Simulation summary

HfV₂S₂Se₃Te in Cm by HISS → largest spin moment on one atom 1.740 μB
TaNbNi₄Al₆ intermetallic in I4/mmm by r2SCAN+rVV10 → volume 13.2 Å³/atom
GeSiO4 in Cmmm by MS2 (remark: doubtful: it includes the strain energy of another functional's geometry) → formation energy -2.15 eV/atom
Mg₆NiPtPd₄ intermetallic in I4/mmm, uniaxially strained by +1.6% along [001] by LDA → density of states within about 0.4 eV of the Fermi level 0.302 states/eV per atom